DFT results

Task: estimate the PBEsol+DMFT result for Ni₃S (#12).
Answer: maximum long-time d-shell magnetic moment in the paramagnetic phase 0.183 Bohr magnetons, max. instantaneous d moment 1.025 Bohr magnetons and quasiparticle mass renormalization 1.715

Q: What does PBEsol+DMFT give for Co₂Cu₃Zr₃ (#189)?
A: The maximum long-time d-shell magnetic moment in the paramagnetic phase is 0.150 Bohr magnetons, the max. instantaneous d moment is 1.409 Bohr magnetons and the quasiparticle mass renormalization is 1.120.

Q: What does PBEsol+DMFT give for Co₃Pt (#139)?
A: The maximum long-time d-shell magnetic moment in the paramagnetic phase is 0.898 Bohr magnetons, the max. instantaneous d moment is 1.673 Bohr magnetons and the quasiparticle mass renormalization is 2.350.

Task: estimate the PBEsol+DMFT result for Ir₃MnSc₂ (#164).
Answer: maximum long-time d-shell magnetic moment in the paramagnetic phase 3.932 Bohr magnetons and max. instantaneous d moment 4.041 Bohr magnetons

Task: estimate the PBEsol+DMFT result for As₂CsSe₇V (#5).
Answer: maximum long-time d-shell magnetic moment in the paramagnetic phase 0.670 Bohr magnetons and max. instantaneous d moment 1.923 Bohr magnetons

Q: What does PBEsol+DMFT give for MnPtSn (F-43m) (on the lattice of UPtSn)?
A: The maximum long-time d-shell magnetic moment in the paramagnetic phase is 4.163 Bohr magnetons and the max. instantaneous d moment is 4.231 Bohr magnetons.

Task: estimate the PBEsol+DMFT result for InNi₄SbSn₂ (#139).
Answer: maximum long-time d-shell magnetic moment in the paramagnetic phase 0.079 Bohr magnetons, max. instantaneous d moment 0.944 Bohr magnetons and quasiparticle mass renormalization 1.226

Q: What does PBEsol+DMFT give for FeB₄ (iron tetraboride) (#58) (ε_[010] = +2%, uniaxial)?
A: The maximum long-time d-shell magnetic moment in the paramagnetic phase is 0.172 Bohr magnetons, the max. instantaneous d moment is 1.604 Bohr magnetons and the quasiparticle mass renormalization is 1.183.

Task: estimate the PBEsol+DMFT result for NbPt3 (P21/m) (-1.2% biaxial strain in the (010) plane).
Answer: maximum long-time d-shell magnetic moment in the paramagnetic phase 0.084 Bohr magnetons, max. instantaneous d moment 1.709 Bohr magnetons and quasiparticle mass renormalization 1.050

Task: estimate the PBEsol+DMFT result for Fe₂IrPt₃Rh₃ (#8) (ε_biax = +0.5% in the (010) plane) (remark: not the ground state).
Answer: maximum long-time d-shell magnetic moment in the paramagnetic phase 2.510 Bohr magnetons and max. instantaneous d moment 2.783 Bohr magnetons

Task: estimate the PBEsol+DMFT result for Co₄Ta₂W₃ (#164) (with the lattice vectors of Ta₂W₃Mo₄).
Answer: maximum long-time d-shell magnetic moment in the paramagnetic phase 1.250 Bohr magnetons and max. instantaneous d moment 1.744 Bohr magnetons

Q: What does PBEsol+DMFT give for Cl₆NaRh (#148)?
A: The maximum long-time d-shell magnetic moment in the paramagnetic phase is 0.317 Bohr magnetons, the max. instantaneous d moment is 1.390 Bohr magnetons and the quasiparticle mass renormalization is 1.129.

Q: What does PBEsol+DMFT give for Fe3Ge5Se2Te6 (Cm)?
A: The maximum long-time d-shell magnetic moment in the paramagnetic phase is 1.855 Bohr magnetons, the max. instantaneous d moment is 2.322 Bohr magnetons and the quasiparticle mass renormalization is 2.688.

Task: estimate the PBEsol+DMFT result for Ca₂MgO₆Rh (#148) (ε_biax = -1.2% in the (0001) plane) (remark: not the ground state).
Answer: maximum long-time d-shell magnetic moment in the paramagnetic phase 1.433 Bohr magnetons and max. instantaneous d moment 2.010 Bohr magnetons

Task: estimate the PBEsol+DMFT result for AgCoCuRu (#25).
Answer: maximum long-time d-shell magnetic moment in the paramagnetic phase 1.274 Bohr magnetons, max. instantaneous d moment 1.770 Bohr magnetons and quasiparticle mass renormalization 3.166

Task: estimate the PBEsol+DMFT result for Al₄CrFe₅ (#123).
Answer: maximum long-time d-shell magnetic moment in the paramagnetic phase 0.592 Bohr magnetons, max. instantaneous d moment 2.006 Bohr magnetons and quasiparticle mass renormalization 1.635

Task: estimate the PBEsol+DMFT result for CrRbTe₂ (#15).
Answer: maximum long-time d-shell magnetic moment in the paramagnetic phase 3.341 Bohr magnetons and max. instantaneous d moment 3.615 Bohr magnetons

Task: estimate the PBEsol+DMFT result for CdMn2Rh3 (P4/mmm).
Answer: maximum long-time d-shell magnetic moment in the paramagnetic phase 3.769 Bohr magnetons and max. instantaneous d moment 3.906 Bohr magnetons

Task: estimate the PBEsol+DMFT result for CrTe2 (Pnnm) (+0.5% biaxial strain in the (001) plane) (remark: not the ground state).
Answer: maximum long-time d-shell magnetic moment in the paramagnetic phase 2.641 Bohr magnetons and max. instantaneous d moment 3.052 Bohr magnetons

Task: estimate the PBEsol+DMFT result for Ni2V2O7 (C2/c) (remark: not the ground state).
Answer: maximum long-time d-shell magnetic moment in the paramagnetic phase 1.838 Bohr magnetons and max. instantaneous d moment 1.889 Bohr magnetons

Task: estimate the PBEsol+DMFT result for CdMnO₅Sr₂ (#71) (remark: not the ground state).
Answer: maximum long-time d-shell magnetic moment in the paramagnetic phase 2.936 Bohr magnetons and max. instantaneous d moment 3.141 Bohr magnetons

Q: What does PBEsol+DMFT give for Na3Ag3Zn2NiO6 (P31m)?
A: The maximum long-time d-shell magnetic moment in the paramagnetic phase is 1.890 Bohr magnetons and the max. instantaneous d moment is 1.939 Bohr magnetons.

Q: What does PBEsol+DMFT give for Ba₂CuO₆W (#139) (ε_biax = -1% in the (001) plane)?
A: The maximum long-time d-shell magnetic moment in the paramagnetic phase is 0.883 Bohr magnetons and the max. instantaneous d moment is 0.957 Bohr magnetons.

Task: estimate the PBEsol+DMFT result for CoMnPt₆ (#99).
Answer: maximum long-time d-shell magnetic moment in the paramagnetic phase 3.933 Bohr magnetons and max. instantaneous d moment 4.047 Bohr magnetons